{"formula": "perovskite SrTiO3 with 1 Ga and 1 Ta both substituting for Ti per 8 formula units", "case": "lowest arrangement found, stress-free, space group R3, pseudocubic axes a ≤ b ≤ c", "xc": "r2SCAN+rVV10", "remark": "not checked against measurements; functionals disagree on whether it's polar; omits the quantum motion that keeps real SrTiO3 non-polar; includes local shifts around the defects", "mean polar displacement of Ti along a [Å]": 0.028, "mean polar displacement of Ti along b [Å]": 0.028, "mean polar displacement of Ti along c [Å]": 0.028}
{"formula": "free-standing (011) slab of polar orthorhombic (Pca21) Hf0.5Zr0.5O2 with 8 cation layers", "case": "spontaneous polarization along c, Hf and Zr on alternating atomic planes, positive surface decorated with Cl⁻ and negative surface with H⁺, each at 1 per 37 Å²", "xc": "HSE06 on r2SCAN+rVV10 geometries", "remark": "not checked against measurements; rough, as the bare film leaves this phase", "energy change from the bare film (per pair of charges put on the faces, taking up HCl, negative if favorable) [eV]": -1.158}
{"formula": "hydroxylated monoclinic HfO2(-111) surface (2.3 terminal OH/nm², 2.3 bridging OH/nm²)", "case": "surface Hf atom (bonded to 6 O, and to Br of the adsorbate; 2.0 Å below the adsorbate-free surface's top heavy atom) beside reacted HBr (split into Br (on Hf) and H (on O)), adsorption density 0.76 nm⁻²", "xc": "PBEsol ΔSCF on r2SCAN+rVV10 geometries", "remark": "its lab check passed, but had no case like this; other products may be lower; less sure for a transition metal in a compound", "core-level Hf 4f7/2 binding-energy shift (relative to the substrate's own line) [eV]": 0.13}
{"formula": "N on O's site in amorphous Ga-Zn oxide (Ga:Zn = 1:5)", "case": "mean over sites", "xc": "DD-PBE0", "remark": "a learned potential made the glass; not checked against measurements, and a related check on crystals missed", "transition level below conduction band (+1/-1) [eV]": 1.55, "transition level above valence band (+1/-1) [eV]": 2.04}